With r2SCAN+rVV10, we obtain for the Nb(100)/WSi2(001) interface an interfacial work of separation of 5.07 J/m^2, a minimum atom–atom distance between film and substrate of 2.70 Å and a contact potential of -0.610 eV. With r2SCAN+rVV10, we obtain for the CrO2(100)/WSi2(101) interface, lattice match 4 an interfacial work of separation of 3.17 J/m^2, a minimum atom–atom distance between film and substrate of 1.63 Å and a contact potential of 1.04 eV.